Computed values

We ran r²SCAN on r²SCAN+rVV10 geometries on a surface Ru atom (bonded to 9 Ru, and to Ti of the adsorbate; level with the adsorbate-free surface's top heavy atom; one of 2 alike) beside the adsorbed product of the step TiCl3* → TiCl2* + Cl* (earlier: TiCl4 dissociates at its bond to Cl) on adsorbate-free Ru(0001) (areal coverage of 0.99 per square nanometer) (remark: the product may have lower forms) and found that its ground-state Bader charge of Ru is -0.30 e and its Bader atomic charge q(Ru) in the core-hole final state, hole charge counted is -0.56 e.